Crystal & Functional & Total-energy difference E − E_Amm2 [meV per atom] \\
\hline
cubic strontium titanate & PBE & 1.84 \\